Simulation summary

Crystal & Case & Functional & Remark & Fe character at the bottom of the conduction band [%] & Conduction band edge spin splitting (minority minus majority) [eV] \\
\hline
2H-MoS$_{2}$ (P63/mmc) substitutionally doped with iron to 7.7×10²⁰ cm⁻³ (4.17% of the molybdenum sites) & bulk layered, fixed cell of the undoped crystal (r2SCAN+rVV10), periodic neutral dopants, C2v site, SOC excluded & LAK on r2SCAN+rVV10 geometries & not checked against measurements; another form is close in energy, and other methods may prefer it & 7.1 & -0.074 \\